First-principles data

AgIn₂AsS₂ (No. 119); SOGGA11; formation energy -0.26 eV/atom
CaZnAgIn (F-43m); PET-OMAD-S (machine-learned potential); formation energy -0.29 eV/atom
Nb₄AuSiC₂ (No. 187); HSE06 (remark: doubtful: it includes the strain energy of another functional's geometry); formation energy -0.59 eV/atom
In₂GaNAs₂ (No. 44); PBEsol; formation energy -0.04 eV/atom
Rb₂AsPSe₆ (No. 44); HSE06; formation energy -0.55 eV/atom
LiICl2 (P63/mmc); PET-OMAD-S+D3(BJ) (machine-learned potential); formation energy -1.18 eV/atom
TiPtAl₅ intermetallic (No. 123); PBEsol; formation energy -0.54 eV/atom
BaCd2AgZn (I4mm); AM05; formation energy -0.20 eV/atom
PdPtGe2S4Se2 (Cm); rVV10; formation energy -0.39 eV/atom
Ga₂Al₂N₃P (No. 35); vdW-DF-cx (remark: doubtful: it includes the strain energy of another functional's geometry); formation energy -0.78 eV/atom
BaAs₂Sb (No. 12); revTPSS (remark: doubtful: it includes the strain energy of another functional's geometry); formation energy -0.64 eV/atom
Ta₃Al₂ intermetallic (No. 127); vdW-DF-cx (remark: doubtful: it includes the strain energy of another functional's geometry); formation energy -0.19 eV/atom
C2Si3 (C2/m); HSE06 (remark: doubtful: it includes the strain energy of another functional's geometry); formation energy 0.34 eV/atom
PdMn₈ intermetallic (No. 139); PET-OMat-S (machine-learned potential); formation energy 0.05 eV/atom
PbHgSe2 (R3m); RPA@r2SCAN; formation energy -0.19 eV/atom
Ti₃RhZn₂ intermetallic (No. 99); r²SCAN; formation energy -0.42 eV/atom
HfNi₂Si₂ (hafnium nickel silicide) (No. 139); r²SCAN; formation energy -0.77 eV/atom
SrPdCd intermetallic (No. 187); PBEsol; formation energy -0.46 eV/atom
Cu₂Pt₃ intermetallic (No. 164); rSCAN; formation energy 0.11 eV/atom
Ca₆GeO₈ (No. 225); AM05 (remark: doubtful: it includes the strain energy of another functional's geometry); formation energy -2.70 eV/atom
Ba₃BN₃ (No. 123); WC; formation energy -0.90 eV/atom
SrPdCuGe2 (I-4m2); PET-OMAD-S (machine-learned potential); formation energy -0.57 eV/atom
Ti6InSi (P-6m2); LDA; formation energy -0.34 eV/atom
SrRhO₆I (No. 149); PBEsol; formation energy -1.29 eV/atom
NbZn2Al (P4/mmm); r2SCAN+SOC; formation energy -0.33 eV/atom
Ba₄Cl₃FAt₄ (No. 121); rVV10; formation energy -2.48 eV/atom
Cd₄BeSeTe₄ (No. 119); PBEsol; formation energy -0.38 eV/atom
TlGaPBi (No. 9); MACE-MPA-0 (machine-learned potential); formation energy 0.03 eV/atom
CuGaSn intermetallic (No. 216); MS-B86bl; formation energy -0.07 eV/atom
ordered Sn₀.₄Si₀.₂Ge₀.₄ (No. 8); PBEsol; formation energy 0.08 eV/atom
Sc₃Pd₂Mg₃Si (scandium palladium magnesium silicide) (No. 189); LDA; formation energy -0.54 eV/atom
Cs₂AgI (cesium silver iodide) (No. 160); HSE06; formation energy -0.80 eV/atom